{"formula": "YTlSe2", "sg": "P63/mmc", "case": "-1% biaxial strain in the (0001) plane", "xc": "HSE06", "calculated Eg [eV]": 1.80}